{"compound": "TaZrC₂", "space_group": "R3̄m, no. 166", "method": "linear response in PBEsol, with spin-orbit coupling", "electron-phonon coupling λ, with spin-orbit coupling": 0.52}